Computed values

At the r2SCAN meta-GGA level, Co solute atom at the Σ3 (111) symmetric tilt grain boundary about [1-10] in fcc Rh (most stable site, one solute atom per 0.75 nm²) shows a shortest Co-Rh distance from the solute of 2.66 Å, a Bader partial charge of the Co impurity atom of 0.48 e, a Hirshfeld spin moment of the Co solute of 2.20 μB and a Voronoi polyhedral volume of the Co solute atom of 13.4 Å^3.